Task: estimate the r2SCAN+rVV10 result for a gain peak (mostly the symmetric C-H stretch of CH3 bonded to Si) in the infrared difference spectrum (after less before, reacting groups only, field normal to the surface, 20 cm-1 line width) of the step O-H* + SiMe3(NMe2) → O-SiMe3* + HNMe2 on α-quartz SiO<sub>2</sub>(0001) (9.7 geminal silanols nm⁻²) (A<sub>cell</sub> = 1.4 nm²) (remark: such values missed their lab check in r2SCAN+rVV10; the product may have lower forms).
Answer: harmonic frequency 3017 cm-1

Q: What does rev-vdW-DF2 give for the band of the skeletal bend at CH bonded to two C and Si (mixed with the skeletal bend at CH bonded to two C; the higher in wavenumber of 2 such; one mode per cell) at the reacting site after the step Si-H* + CoCp2 → Si-C5H5* + CoH(C5H5) on H-saturated Si(100)-2×1 (two H per dimer, one on each Si) (A<sub>cell</sub> = 1.2 nm²) (remark: the product may have lower forms)?
A: The harmonic frequency is 817 cm-1.